Simulation summary

Within GGA-PBEsol, monoclinic Li$_{2}$TaNbO$_{6}$ [C2, #5] (remark: doubtful: the cell and its end members may not have kept one structure) is found to have an alloy formation enthalpy from the C2/m parent compounds LiNbO$_{3}$ and LiTaO$_{3}$ of 0.688 meV per atom.